First-principles data

At the PET-OMat-S (machine-learned potential) level, ordered InP₀.₆As₀.₄ (space group R3m, #160) shows an arithmetic mean of the Voigt and Reuss shear moduli of 28.90 GPa, a Hill-averaged Young's modulus of 73.42 GPa, a stiffness matrix element C11 of 97.63 GPa, a stiffness matrix element C12 of 34.53 GPa, a stiffness matrix element C13 of 27.50 GPa and a stiffness matrix element C33 of 105.1 GPa.
According to MACE-MPA-0 (machine-learned potential), the (10-10) surface of InSn (space group P63/mmc) (15.9 Å film) has a specific surface energy of 0.34 J/m².
At the HSE06 hybrid DFT level, the (11-20) surface of PbSnSe2 (space group R-3m) (13.0 Å film) shows a calculated direct gap Eg,dir of 1.183 eV.
At the PBE+D3(BJ) level, a nanosheet of BiInSe₂Te (space group R3m, #160) (1 layer thick) shows an ionization potential of 5.27 eV.
According to GGA-PBE, Al₆As₄SbP(010) surface (space group Cm, #8) (film thickness 18.4 Å) has a specific surface energy of 0.72 J/m².
According to GGA-PBE, Sc3AlN4 (space group R-3m) has a cell length a of 3.129 Å, a unit cell dimension c of 30.49 Å, a D_calc of 4.199 g/cc, an average nearest-neighbor distance of 2.196 Å and a closest atom–atom distance of 2.131 Å.
According to DFT-LDA, a cadmium-on-indium substitution in corundum-type In₂S₃ (25% Cd substitution) has a calculated largest eigenvalue gap in the neighborhood of the Fermi level of 0.801 eV and a calculated energy of the lowest unoccupied state relative to the highest occupied state of 0.000 eV. In experiments on undoped In2S3 (I41/amd), the band gap is 2.1 eV.
According to GGA-PBE, the (001) surface of ZrAs2 (space group Pnma) (9.0 Å film) has a work function φ of 4.23 eV.
According to MACE-MPA-0 (machine-learned potential), cubic K₃Sb(110) surface (space group Fm-3m, #225) (film thickness 11.6 Å) has a specific surface energy of 0.21 J/m².
According to PET-OMAD-S (machine-learned potential), an yttrium-on-hafnium substitution in HfSiO₄ (space group Cmmm, #65) (1-in-4 replacement) has a substitution energy E_sub of 2.82 eV.
At the GGA-PBEsol level, CuAlTe₂(110) surface (space group I-42d, #122) (film thickness 8.5 Å) shows an electron affinity (EA) of 4.20 eV.
According to GGA-PBE, Cu₂InAlO₄(010) surface (space group C2/m, #12) (film thickness 4.6 Å) has a calculated direct gap Eg,dir of 0.388 eV.